First-principles data

[r2SCAN+rVV10] RbNa2In(PO4)2 (P-3), (01-11) surface plane (remark: about 1.2 eV more on a face of like energy; a learned potential puts a cut that couldn't be used 0.08 J/m² lower): semilocal ionisation potential IP = E_vac − E_V = 5.70 eV, semilocal electron affinity χ = E_vac − E_C = 1.13 eV
[r2SCAN+rVV10] FeZr3Ru2Te3 (Imm2), (010) surface plane: semilocal ionisation potential IP = E_vac − E_V = 3.83 eV, semilocal electron affinity χ = E_vac − E_C = 2.47 eV
[r2SCAN+rVV10] Cs3TlW2S8 (Pc), (010) surface, against: water: semilocal ionisation potential IP = E_vac − E_V = 5.82 eV, semilocal electron affinity χ = E_vac − E_C = 3.52 eV
[r2SCAN+rVV10] PbCdTeO6 (P312), (0001) surface plane: semilocal ionisation potential IP = E_vac − E_V = 7.89 eV, semilocal electron affinity χ = E_vac − E_C = 6.69 eV
[r2SCAN+rVV10] TiP2O7 (P21/c), (12-1) surface (remark: about 0.4 eV more on a face of like energy): semilocal ionisation potential IP = E_vac − E_V = 10.37 eV, semilocal electron affinity χ = E_vac − E_C = 6.89 eV
[r2SCAN+rVV10] Rb2LiAgTeS (P2/m), (001) surface plane: semilocal ionisation potential IP = E_vac − E_V = 2.35 eV, semilocal electron affinity χ = E_vac − E_C = 0.29 eV
[r2SCAN+rVV10] NiRe2O8 (P-3m1), (0001) surface: semilocal ionisation potential IP = E_vac − E_V = 8.22 eV, semilocal electron affinity χ = E_vac − E_C = 5.29 eV
[r2SCAN+rVV10] La2SiO4Se (Pbcm), (100) surface plane: semilocal ionisation potential IP = E_vac − E_V = 5.77 eV, semilocal electron affinity χ = E_vac − E_C = 2.83 eV